First-principles data

r2SCAN+rVV10 run on freestanding (100)-oriented antipolar Pbca HfO2 thin film with a thickness of 6 cation layers, indexed to lattice parameters 10.0, 5.2 and 5.0 Å, peroxo groups on both faces, from 1 added O per 26 Å² cell on each (remark: not checked against measurements) finished: surface stress along the cell's 5.04 Å edge (positive if tensile) = 3.84 N/m, surface stress perpendicular to the cell's 5.04 Å edge (positive if tensile) = 3.68 N/m, magnitude of the shear surface stress along the cell's 5.04 Å edge = 0.01 N/m
r2SCAN+rVV10 run on Pca2_1 Hf0.5Zr0.5O2 (100) slab in vacuum (8 cation layers), c-axis polarization, alternating hafnium and zirconium planes, uncovered surfaces (remark: not checked against measurements) finished: surface stress along the cell's 5.04 Å edge (positive if tensile) = 1.15 N/m, surface stress perpendicular to the cell's 5.04 Å edge (positive if tensile) = 0.97 N/m, magnitude of the shear surface stress along the cell's 5.04 Å edge = 5.64 N/m